Relaxed structures from a DFT study of O2 adsorbed on bare zinc-blende ZnS(110)

They can include metastable forms and reference structures, such as a clean host or a free molecule. Learned potentials proposed many of the starting structures, and made any amorphous part.

A slab (O2S30Zn30, net moment 2 μB), relaxed in r2SCAN+rVV10 with the first 24 atoms held:
62
Lattice="11.3905 0 0 0 10.7391 0 0 0 25" pbc="T T F"
S 1.899 3.935 5
S 5.695 3.935 5.001
S 9.492 3.935 5
S 1.899 9.304 5
S 5.695 9.304 5.001
S 9.492 9.304 5
Zn 0 5.002 5.55
Zn 3.797 5.002 5.551
Zn 7.594 5.002 5.551
Zn 0 10.371 5.551
Zn 3.797 10.371 5.551
Zn 7.594 10.371 5.551
S 0 1.351 7.039
S 3.797 1.351 7.039
S 7.594 1.351 7.039
Zn 1.899 2.704 6.959
Zn 5.695 2.704 6.959
Zn 9.492 2.704 6.959
S 0 6.721 7.039
S 3.797 6.72 7.039
S 7.594 6.72 7.039
Zn 1.899 8.074 6.959
Zn 5.695 8.073 6.959
Zn 9.492 8.074 6.959
S 1.898 4.002 8.932
S 5.695 4.003 8.933
S 9.492 4.003 8.932
Zn 0 5.367 8.931
Zn 3.797 5.366 8.931
Zn 7.594 5.366 8.931
S 1.899 9.374 8.932
S 5.695 9.373 8.931
S 9.493 9.373 8.931
Zn 0 10.737 8.932
Zn 3.798 10.738 8.932
Zn 7.594 10.735 8.932
S 7.594 1.348 10.822
S -0.001 1.351 10.827
S 3.798 1.351 10.827
S -0.001 6.723 10.822
S 3.798 6.722 10.822
S 7.594 6.722 10.822
Zn 1.899 2.703 10.905
Zn 5.699 2.702 10.905
Zn 9.489 2.701 10.903
Zn 1.899 8.074 10.903
Zn 5.698 8.077 10.904
Zn 9.489 8.078 10.905
Zn 0.004 5.006 12.306
Zn 3.797 5.004 12.307
Zn 7.593 5.004 12.307
Zn -0.001 10.369 12.311
Zn 3.798 10.369 12.312
Zn 7.591 10.404 12.359
S 1.899 3.936 12.862
S 5.696 3.938 12.862
S 9.495 3.941 12.859
S 1.898 9.303 12.862
S 5.693 9.3 12.862
S 9.492 9.303 12.862
O 7.551 1.259 14.363
O 8.448 1.316 15.167

A slab (O2S30Zn30, net moment 2 μB), relaxed in r2SCAN+rVV10 with the first 24 atoms held:
62
Lattice="11.3905 0 0 0 10.7391 0 0 0 25" pbc="T T F"
S 1.899 3.935 5
S 5.695 3.935 5.001
S 9.492 3.935 5
S 1.899 9.304 5
S 5.695 9.304 5.001
S 9.492 9.304 5
Zn 0 5.002 5.55
Zn 3.797 5.002 5.551
Zn 7.594 5.002 5.551
Zn 0 10.371 5.551
Zn 3.797 10.371 5.551
Zn 7.594 10.371 5.551
S 0 1.351 7.039
S 3.797 1.351 7.039
S 7.594 1.351 7.039
Zn 1.899 2.704 6.959
Zn 5.695 2.704 6.959
Zn 9.492 2.704 6.959
S 0 6.721 7.039
S 3.797 6.72 7.039
S 7.594 6.72 7.039
Zn 1.899 8.074 6.959
Zn 5.695 8.073 6.959
Zn 9.492 8.074 6.959
Zn 3.797 0 8.939
S 1.898 4.001 8.932
S 5.695 4.001 8.932
S 9.492 4.001 8.933
Zn 0 5.365 8.929
Zn 3.797 5.365 8.93
Zn 7.594 5.365 8.93
S 1.899 9.375 8.93
S 5.695 9.375 8.93
S 9.492 9.375 8.931
Zn 0.001 10.738 8.932
Zn 7.593 10.738 8.932
S 0.001 1.35 10.829
S 3.797 1.347 10.837
S 7.593 1.35 10.829
S -0.001 6.723 10.818
S 3.797 6.721 10.82
S 7.594 6.723 10.818
Zn 1.901 2.701 10.905
Zn 5.693 2.701 10.905
Zn 9.492 2.701 10.906
Zn 1.901 8.075 10.9
Zn 5.693 8.076 10.901
Zn 9.492 8.075 10.901
Zn 3.797 5.006 12.307
Zn 7.6 5.009 12.304
Zn 11.386 5.009 12.305
Zn 0.002 10.366 12.311
Zn 7.592 10.366 12.311
Zn 3.796 10.397 12.37
S 1.895 3.944 12.858
S 5.7 3.945 12.857
S 9.492 3.937 12.862
S 1.894 9.292 12.859
S 5.698 9.293 12.861
S 9.492 9.302 12.861
O 3.776 0.898 14.649
O 3.815 2.077 14.906

A slab (O2S30Zn30, net moment 2 μB), relaxed in r2SCAN+rVV10 with the first 24 atoms held:
62
Lattice="11.3905 0 0 0 10.7391 0 0 0 25" pbc="T T F"
S 1.899 3.935 5
S 5.695 3.935 5.001
S 9.492 3.935 5
S 1.899 9.304 5
S 5.695 9.304 5.001
S 9.492 9.304 5
Zn 0 5.002 5.55
Zn 3.797 5.002 5.551
Zn 7.594 5.002 5.551
Zn 0 10.371 5.551
Zn 3.797 10.371 5.551
Zn 7.594 10.371 5.551
S 0 1.351 7.039
S 3.797 1.351 7.039
S 7.594 1.351 7.039
Zn 1.899 2.704 6.959
Zn 5.695 2.704 6.959
Zn 9.492 2.704 6.959
S 0 6.721 7.039
S 3.797 6.72 7.039
S 7.594 6.72 7.039
Zn 1.899 8.074 6.959
Zn 5.695 8.073 6.959
Zn 9.492 8.074 6.959
S 1.899 4.003 8.931
S 5.696 4.004 8.932
S 9.492 4.003 8.931
Zn 0 5.365 8.932
Zn 3.797 5.367 8.932
Zn 7.594 5.368 8.932
S 1.899 9.373 8.932
S 5.695 9.372 8.933
S 9.492 9.372 8.933
Zn 0 10.736 8.931
Zn 3.797 10.737 8.931
Zn 7.593 10.736 8.931
S 0 1.352 10.823
S 3.796 1.354 10.822
S 7.594 1.352 10.822
S 0 6.718 10.822
S 3.796 6.721 10.827
S 7.595 6.72 10.827
Zn 1.896 2.708 10.906
Zn 5.696 2.704 10.904
Zn 9.494 2.707 10.904
Zn 1.895 8.071 10.903
Zn 5.696 8.072 10.905
Zn 9.495 8.071 10.905
Zn 3.796 5 12.312
Zn 7.594 4.999 12.312
Zn -0.001 10.373 12.308
Zn 3.801 10.376 12.306
Zn 7.593 10.374 12.307
Zn 11.387 5.035 12.359
S 1.898 3.934 12.862
S 5.694 3.934 12.863
S 9.49 3.93 12.861
S 1.901 9.31 12.859
S 5.696 9.306 12.862
S 9.492 9.307 12.862
O 11.336 6.629 14.364
O 0.857 6.711 15.15

A slab (O2S30Zn30, net moment 2 μB), relaxed in r2SCAN+rVV10 with the first 24 atoms held:
62
Lattice="11.3905 0 0 0 10.7391 0 0 0 25" pbc="T T F"
S 1.899 3.935 5
S 5.695 3.935 5.001
S 9.492 3.935 5
S 1.899 9.304 5
S 5.695 9.304 5.001
S 9.492 9.304 5
Zn 0 5.002 5.55
Zn 3.797 5.002 5.551
Zn 7.594 5.002 5.551
Zn 0 10.371 5.551
Zn 3.797 10.371 5.551
Zn 7.594 10.371 5.551
S 0 1.351 7.039
S 3.797 1.351 7.039
S 7.594 1.351 7.039
Zn 1.899 2.704 6.959
Zn 5.695 2.704 6.959
Zn 9.492 2.704 6.959
S 0 6.721 7.039
S 3.797 6.72 7.039
S 7.594 6.72 7.039
Zn 1.899 8.074 6.959
Zn 5.695 8.073 6.959
Zn 9.492 8.074 6.959
S 1.898 4.003 8.931
S 5.696 4.003 8.931
S 9.493 4.004 8.932
Zn 0.001 5.368 8.932
Zn 3.797 5.365 8.932
Zn 7.594 5.367 8.932
S 1.898 9.373 8.932
S 5.696 9.373 8.932
S 9.492 9.372 8.933
Zn 0 10.736 8.931
Zn 3.797 10.736 8.931
Zn 7.594 10.737 8.931
S 0.001 1.352 10.823
S 3.797 1.352 10.823
S 7.593 1.354 10.822
S 0.001 6.72 10.827
S 3.797 6.718 10.821
S 7.593 6.721 10.827
Zn 1.901 2.707 10.904
Zn 5.693 2.708 10.906
Zn 9.493 2.704 10.903
Zn 1.902 8.071 10.905
Zn 5.692 8.071 10.903
Zn 9.493 8.072 10.905
Zn 0.001 5 12.312
Zn 7.593 5 12.311
Zn 0 10.373 12.307
Zn 3.797 10.373 12.307
Zn 7.598 10.375 12.306
Zn 3.795 5.035 12.358
S 1.897 3.931 12.861
S 5.696 3.934 12.862
S 9.492 3.934 12.862
S 1.899 9.307 12.862
S 5.698 9.31 12.859
S 9.493 9.306 12.862
O 3.756 6.635 14.357
O 4.652 6.689 15.163
